We ran HSE06 on TiNb$_{2}$Mo (space group No. 71) (remark: doubtful: it includes the strain energy of another functional's geometry) and found that its formation energy is -0.05 eV per atom.
We ran LDA on AuAlSe2 (space group I-42d) and found that its formation energy is -0.45 eV per atom.
We ran PBEsol on BaPd$_{4}$O$_{8}$ (space group No. 166) and found that its formation energy is -0.81 eV per atom.
We ran r2SCAN on Y$_{3}$ScAl$_{4}$ (space group No. 229) and found that its formation energy is -0.44 eV per atom.
When C3Si (space group Pmma) is calculated with MACE-MPA-0 (machine-learned potential) (remark: doubtful: it relaxed to a cell whose proportions differ from the given one's by over 8%), the formation energy is 0.40 eV per atom.
We ran r2SCAN on Ag2Pd2SbAs (space group P4mm) and found that its formation energy is -0.09 eV per atom.
When MgCu$_{2}$SiS$_{2}$Se$_{2}$ (space group No. 5) is calculated with MS0, the formation energy is -0.64 eV per atom.
We ran r2SCAN on LaCuGa (space group No. 194) (remark: doubtful: it relaxed to a cell whose proportions differ from the given one's by over 8%) and found that its formation energy is -0.47 eV per atom.
We ran PET-OMAD-S (machine-learned potential) on Sr4MgZn3 (space group I41/amd) and found that its formation energy is -0.12 eV per atom.
We ran HSE06 on K$_{2}$CuAuI$_{6}$ (space group No. 139) and found that its formation energy is -0.79 eV per atom.
When NdTeF (space group No. 129) is calculated with PBEsol, the formation energy is -2.56 eV per atom.
When Pd2GaS3 (space group Cm) is calculated with PBEsol, the formation energy is -0.45 eV per atom.
We ran HSE06 on Mo3IrPtAl3 (space group P3) (P3 order with 58% unlike pairs) (remark: doubtful: it includes the strain energy of another functional's geometry) and found that its formation energy is -0.28 eV per atom.
When MoCo$_{5}$Si$_{4}$ (space group No. 123) is calculated with PBEsol, the formation energy is -0.47 eV per atom.
When SrPdCuZn (space group No. 160) is calculated with PET-OMat-S (machine-learned potential), the formation energy is -0.40 eV per atom.
When TaVIr2 (space group I4mm) is calculated with PBEsol, the formation energy is -0.54 eV per atom.